Calculated properties

formula, system, method, remark, result
substitutional Mo on Al sites at the NiAl(110)/O-terminated α-quartz SiO₂(0001) coincidence interface, "on the most loosely packed Al site, 1.74 nm²/solute, 15:8 matched surface cells, rotated 30°, SiO₂ strained by 2.9%/0.8%", r²SCAN, "not checked against measurements; an idealized interface, with no sites tried inside the SiO2; the partner has distorted", E_seg vs. substitutional solute in bulk NiAl (E_seg < 0: segregation favored) -0.07 eV
Σ5 (210)[001] symmetric tilt coincidence-site-lattice boundary in CsCl-type NiAl with W occupying the Ni site, 1 solute atom per 0.73 nm², r²SCAN, not checked against measurements, "minimum segregation energy over all sites, relative to a substitutional site in bulk NiAl (negative if bound) -0.36 eV"